formula  symmetry  functional  result
CdP4O11  P-1  DFT (r2SCAN)  bulk over shear modulus 1.30; longitudinal sound speed 4.31 km/s; transverse sound speed 2.66 km/s; mean sound speed 2.93 km/s; Debye temperature 366 K; minimum lattice thermal conductivity 0.94 W/(m K)
AcFeTeO6  P-31c  r2SCAN+U  energy above hull 0.0 meV/atom; density 6.56 g/cm³; formation energy with spin-orbit coupling -2.208 eV/atom
chalcopyrite CaGeN2  -  DFT (r2SCAN)  elastic constant (C11) 311 GPa; elastic constant (C12) 74.7 GPa; elastic constant (C13) 95.2 GPa; elastic constant (C33) 114 GPa; elastic constant (C44) 90.1 GPa; elastic constant (C66) 15.3 GPa
Ba4MgU3O12  C2/m  r2SCAN+U  electrons per atom (filled shells, O 2p) 4.9; band centre from the valence band top (filled shells, O 2p) -4.43 eV
Ba3Al2Ge3  Cmcm  DFT (r2SCAN)  absorption of a small sphere in water (400 to 700 nm) 10 μm²/μm³; absorption of a small sphere in water (700 to 1350 nm) 3.4 μm²/μm³
K2TlNiF6  R-3  r2SCAN+U  distance to the next valence band of its spin 0.36 eV
AgAlSi2O6  C2/c  DFT (r2SCAN)  field gradient Vzz (Ag) -14.2 ×10²¹ V/m²; field gradient's asymmetry (Ag) 0.81; field gradient Vzz (Al) -1.83 ×10²¹ V/m²; field gradient's asymmetry (Al) 0.73; quadrupole coupling size (Al) 6.47 MHz; highest NQR line (Al) 1.79 MHz
ZnMnO3  Pnma  r2SCAN+U  electrons per atom (filled shells, Zn 3d) 9.9; band centre from the valence band top (filled shells, Zn 3d) -4.83 eV; electrons per atom (filled shells, Mn 3d) 4.8; band centre from the valence band top (filled shells, Mn 3d) -4.15 eV; electrons per atom (filled shells, O 2p) 5.1; band centre from the valence band top (filled shells, O 2p) -3.18 eV
Mn2CoInN  P4/mmm  DFT (r2SCAN)  volume 12.8 Å³ per atom
Ag6ClF7  R3  DFT (r2SCAN)  formation energy -1.12 eV per atom
CrMn2Co  P4/mmm  DFT (r2SCAN)  site moments (Cr) -2.82 μB; site moments (Mn) 3.26 μB; site moments (Co) 1.69 μB
Na3V(SO4)3  P-1  r2SCAN+U  shear modulus 22.7 GPa; Young's modulus 58.1 GPa; Poisson ratio 0.28; density 2.88 g/cm³; hydrostatic bulk modulus 42.7 GPa; universal anisotropy index 0.61
Sc3OsZn2  Cmmm  DFT (r2SCAN)  wavelength (dip in reflectance) 390 nm; reflectance (dip in reflectance) 46 %
Ra2CuCl6  P21/c  r2SCAN+U+rVV10  volume 28.8 Å³ per atom
Nb6FeIr  Pm-3  DFT (r2SCAN)  field gradient Vzz (Nb) 11.4 ×10²¹ V/m²; field gradient's asymmetry (Nb) 0.24; quadrupole coupling size (Nb) 88.6 MHz; highest NQR line (Nb) 14.7 MHz; field gradient Vzz (Fe) 0.00 ×10²¹ V/m²; field gradient Vzz (Ir) 0.00 ×10²¹ V/m²
YPt7P2  I4/mmm  DFT (r2SCAN)  field gradient Vzz (Y) 0.25 ×10²¹ V/m²; field gradient's asymmetry (Y) 0.00; field gradient Vzz (P) 1.00 ×10²¹ V/m²; field gradient's asymmetry (P) 0.00
AgAu4Zn8  Pmm2  DFT (r2SCAN)  mean Bader charge (Ag) -0.07 e; mean Bader charge (Au) -0.70 e; mean Bader charge (Zn) 0.36 e
C10H12O3  P-1  r2SCAN+rVV10 shifted to the HSE06 gap  refractive index at long wavelengths 1.69; electronic permittivity 2.86; refractive index at 589 nm 1.73; birefringence at long wavelengths 0.303; birefringence at 589 nm 0.336; Abbe number 28
RuCu2Zn5  I4/mmm  DFT (r2SCAN)  formation energy -0.14 eV per atom
VCoGa  P-62m  r2SCAN with spin–orbit coupling  magnetic anisotropy constant 0.17 MJ/m³; magnetic anisotropy energy 0.029 meV per magnetic atom
SrInUBr6  P-31c  r2SCAN+U  sizes of spin moments (with spin-orbit coupling, U) 2.68 μB; net spin moment (with spin-orbit coupling) 2.90 μB per formula unit
Y3Al2Sn4  C2/m  DFT (r2SCAN)  elastic constant (C44) 58.9 GPa; elastic constant (C55) 38.5 GPa; elastic constant (C66) 38.4 GPa; elastic constant (C15) 14.5 GPa; elastic constant (C25) -0.3 GPa; elastic constant (C35) 1.8 GPa
BaCuSb  P-6m2  r2SCAN+rVV10  states at the Fermi level per eV per atom of its element (Ba 5d) 0.12; states at the Fermi level per eV per atom of its element (Cu 3d) 0.002; states at the Fermi level per eV per atom of its element (Sb 5s) 0.001; states at the Fermi level per eV per atom of its element (Sb 5p) 0.027
CsSi  I41/acd  DFT (r2SCAN)  distance to the next valence band 0.00 eV